Simulation summary

formula & space group & case & experiment & theory & remark & result \\
\hline
spinel Rh2MgO4(1 1 0) & - & half a plane of O termination above half a plane of Rh, half a plane of O and MgRhO2 & - & r2SCAN & - & displacement of surface oxygen atoms away from the middle of the slab -0.06 Å \\
low-temperature Ir2LaSi2(0 0 1) & - & Si termination above 2 Ir & - & r2SCAN & - & E_vac − E_F 4.66 eV \\
PbTiO3 (lead titanate) & C2/c, monoclinic & titanium-on-lead antisite & - & r2SCAN with HSE06 band edges & - & zero-phonon line (ZPL) for hole capture at q = +1 2.99 eV; structural relaxation energy after a defect of charge +1 captures a hole 0.93 eV; mean phonon energy E_ph for capture of a hole by the +1 charge state 73 meV; S (Huang–Rhys, lower bound) for h⁺ capture at q = +1 12.7; classical NMP hole-capture barrier (initial charge state +1) 1.14 eV; luminescence band maximum for radiative capture of a hole by the defect with charge +1 2.06 eV \\
C22H8F8 & P-1, triclinic & vacancy on the carbon sublattice, site 2i at 0.37 0.57 0.68, in the growth that favours it most & - & r2SCAN+rVV10 with HSE06 band edges & - & formation energy (charge 0, Fermi level at VBM) 0.88 eV; formation energy (charge -1, Fermi level at VBM) 3.67 eV; formation energy (charge -2, Fermi level at VBM) 7.09 eV \\
EuSi2 (europium disilicide) & I4_1/amd, tetragonal & (0 0 1) surface plane, half a plane of Si termination above half a plane of Si and Eu & - & r2SCAN & - & E_vac − E_F 4.73 eV \\
TiNiSi-type SnPdLa(1 0 0) & - & La termination above Sn & - & r2SCAN & - & displacement of surface lanthanum atoms away from the middle of the slab -0.36 Å \\
monoclinic zirconia & - & zirconium self-interstitial & - & HSE06 & further charges may be stable & (+4/+3) defect level above the top of the valence band 2.84 eV; (+4/+3) defect level below the bottom of the conduction band 2.36 eV; (+3/+2) defect level above the top of the valence band 3.54 eV; (+3/+2) defect level below the bottom of the conduction band 1.67 eV; (+2/+1) defect level above the top of the valence band 4.01 eV; (+2/+1) defect level below the bottom of the conduction band 1.19 eV \\
La2Zr2O7 & C2/m & (110) surface, ending in O over O and La, from the bulk band edges & - & HSE06 & - & ionization potential 7.40 eV \\
defect chalcopyrite cadmium gallium selenide(1 0 0) & - & Se termination above Se and CdGa2, from the bulk band edges & - & HSE06 & - & E_vac − E_CBM 4.64 eV \\
monoclinic hafnium oxide & P2_1/c, monoclinic & carbon–strontium defect pair (C_O–Sr_Hf) & - & HSE06 & the host may rearrange around Sr_Hf(0) & complex binding energy (neutral pair from neutral constituents, energy released on pairing) 5.07 eV \\
Nb2AgPS10 & C2/c, monoclinic & - & - & r2SCAN+rVV10 & - & calculated energy band gap of an isolated layer 1.57 eV \\
Mg3V2O8 & Cmce & - & density = 3.473 g/cm³ (orthorhombic, calculated from X-ray cell) & r2SCAN & - & distance to the convex hull 0.0 meV per atom; energy of cohesion 5.70 eV per atom; D_calc 3.52 g cm⁻³ \\